Calculations on a Cl interstitial defect in theta-alumina (in the lowest-energy configuration along its migration path) with r²SCAN (remark: not checked against measurements) yield a relaxation volume (charge -1, Fermi level at the valence band top) of 17.2 Å³ and a relaxation volume (charge -1, Fermi level at the conduction band bottom) of 10.0 Å³.
With HSE06 (partly with r²SCAN force constants) + T-matrix and Boltzmann transport, we obtain for K on C's site in 3C-SiC [F-43m] (charge +3, no free-carrier scattering) (remark: the same calculation in r2SCAN missed its lab check on dopants that give free carriers; the defect's scattering is probably a little low; may not be converged in the phonon mesh; from a small supercell, whose images affect the defect strongly) a lattice thermal conductivity at 300 K (1e17 defects/cm³) of 539 W/(m K), a lattice thermal conductivity at 300 K (1e18 defects/cm³) of 522 W/(m K), a lattice thermal conductivity at 300 K (1e19 defects/cm³) of 423 W/(m K) and a lattice thermal conductivity at 300 K (1e20 defects/cm³) of 208 W/(m K).
Calculations on HF adsorbed on the Si-terminated Mo5Si3(110) surface with detailed balance with unit sticking on optB88-vdW//rev-vdW-DF2 (remark: the same calculation in rev-vdW-DF2 missed its lab check on binding energies) yield a log10 of the desorption rate constant in s⁻¹ (200 °C) of 11.6, a log10 of the desorption rate constant in s⁻¹ (300 °C) of 11.9 and a log10 of the desorption rate constant in s⁻¹ (400 °C) of 12.1.
With r²SCAN, we obtain for a free-standing 1.16 nm thick (100) film of Ir [Fm-3m] (6 atomic layers, with 6.7 O atoms/nm² adsorbed in an ordered layer on the top face, 300 K, current along [001]) (remark: not checked against measurements) a ballistic conductance per width (Fermi level shifted by -0.2 eV) of 19.9 G₀/nm, a ballistic conductance per width (Fermi level shifted by -0.1 eV) of 19.3 G₀/nm, a ballistic conductance per width (Fermi level shifted by +0.1 eV) of 20.5 G₀/nm and a ballistic conductance per width (Fermi level shifted by +0.2 eV) of 20.2 G₀/nm.
Calculations on Ga at the In position in InAl7N8 [Cm, #8] (ordered alloy, Ga and In chemical potentials of -1.1 and 0 eV, respectively, referenced to the pure elements) with r²SCAN with HSE06 band edges (remark: not checked against measurements) yield a formation energy with Fermi level at valence band top (charge 0) of -0.72 eV and a formation energy with Fermi level in mid gap of -0.72 eV.
With r²SCAN+rVV10 on rescaled PBEsol geometries, we obtain for the (7 5 -1) face of Cu (copper) [Fm-3m, #225] (vicinal to (110), no surface reconstruction) (remark: not checked against measurements) a work function of 4.43 eV.
Calculations on the reaction TiCpCl3(g) + 21/2 SiH2Cl2(g) → TiSi2(s) + CpH(g) + 7 SiHCl3(g) + 3/2 SiCl2(g) + 13/2 H2(g) with r²SCAN+rVV10//rev-vdW-DF2 (remark: this method missed its lab check, putting depositions too far uphill) yield an electronic reaction energy of 3.00 eV, a reaction free energy with each gas at 1 bar (200 °C) of 0.57 eV, a reaction free energy with each gas at 1 bar (300 °C) of 0.13 eV and a reaction free energy with each gas at 1 bar (400 °C) of -0.32 eV.
With LDA on r²SCAN+rVV10 geometries, we obtain for a vacancy of N at the 180° domain wall on (21-30) in wurtzite AlN (an IDB* with a kink every 2½ cells, whose step moves those kinks, charge +1, one defect per 123 Å² of wall) (remark: not checked against measurements; uncorrected for its images' field, which can attract the wall) a binding energy to the wall (positive if they attract) of 0.222 eV and a size of its energy difference between the two domains of 0.000 eV.
Calculations on Fe at the Sb position in rhombohedral antimony telluride with HSE06 (remark: this charge state isn't settled) yield a distance from the Fe atom to its nearest neighbour, Te (charge -1) of 2.83 Å and a displacement of the Fe atom from the lattice site (charge -1) of 0.13 Å.
Calculations on the band of the Si-O stretch of OH bonded to Si (mixed with the motion of the slab's own bonds; 3 modes per cell) at the reacting site before the step O-H* + SiH3(NiPr2) → O-SiH3* + HNiPr2 on amorphous SiO2 slab bearing 4.1 OH per square nanometer of surface (in-plane cell area of 1.5 nm²) with rev-vdW-DF2 (remark: one small patch, and a learned potential made the glass) yield a mean length of the stretching bonds of 1.632 Å.
Calculations on charge-compensated Mn-doped tetragonal ZrO2 (P42/nmc) with Mn on 3.12% of cation sites and vacancies on 1.56% of O sites (relaxed lattice parameters and positions (zero stress), one Zr31MnO63 SQS, no configurational averaging) with r²SCAN+rVV10 (remark: not checked against measurements) yield a mean optical permittivity of 5.09.
With HSE06, we obtain for interstitial H in non-crystalline In-Zn oxide of metal ratio In:Zn = 1:2 (average for 9 sites where 1 In and 2 Zn surround the hydroxyl oxygen, Fermi energy at the conduction band edge, chemical potential set by ½H2) (remark: a learned potential made the glass; not checked against measurements) a formation energy (charge +1) of -0.99 eV.
Calculations on a Ga atom (bonded to 4 O; 3.70 Å from the defect) at interstitial H (charge -1; as a hydroxyl; nearest metals Zn at 2.5 Å, Zn at 2.5 Å, Zn at 3.2 Å, Ga at 3.6 Å and In at 3.6 Å) in reduced-density amorphous InGaZnO4 (ρ = 4.75 g cm⁻³) with r²SCAN (remark: such values missed their lab check; a learned potential made the glass; metals trap two of the electrons, and in HSE06 such forms are almost never as stable as charge +1) yield a quadrupole coupling C_Q of ⁷¹Ga of -23.6 MHz and a field-gradient asymmetry η of 0.20.
With ωB97M-V/SMD//B3LYP-D4 with 12 explicit outer waters and a learned potential's vibrations, we obtain for the aqueous conversion of [Sr(NH2OH)(H2O)7]²⁺ (dodecahedral, singlet, ligand bound by 1 amine N, protonated at O on N) to [Sr(NH2OH)(H2O)7]²⁺ (dodecahedral, singlet, ligand bound by 1 O on NH, protonated at coordinated O on N) (ligand, in any protonation state: hydroxylamine) (remark: not checked against measurements; unsure by about 10 kJ/mol) a standard Gibbs energy change at 25 °C of 12.0 kJ/mol.
With ωB97M-V/SMD//B3LYP-D4, we obtain for the intermediate in the aqueous oxidation of the Si-H bond of SiH2(GeH3)-H (a cluster model of SiGe) by H2O2 (3 further explicit waters, etchant at 1 mol/L, multistep oxidation; at this point: adduct) a Si-H Wiberg bond order (bond to the leaving group) of 0.81, an intrinsic atomic orbital charge on the central Si of 0.54 e, an intrinsic atomic orbital charge on the leaving H of -0.26 e and a Si-O Wiberg bond order (new bond) of 0.28.
With r²SCAN+rVV10, we obtain for one CH4 molecule in amorphous Si44N62H26 (a model of SiN:H at 20 at.% H concentration) (at one cell's bottleneck, in a ring of 9 Si and 9 N atoms, centred 1.72 Å from the nearest atom of the undisturbed glass, closest contact H to H 1.74 Å, at the transition state) (remark: the glass is a bond-switching model) a harmonic wavenumber of the guest with the glass held still (highest mode) of 3230 cm-1, a harmonic wavenumber of the guest with the glass held still (2nd highest mode) of 3190 cm-1, a harmonic wavenumber of the guest with the glass held still (3rd highest mode) of 3140 cm-1, a harmonic wavenumber of the guest with the glass held still (4th highest mode) of 3030 cm-1, a harmonic wavenumber of the guest with the glass held still (5th highest mode) of 1570 cm-1 and a harmonic wavenumber of the guest with the glass held still (6th highest mode) of 1560 cm-1.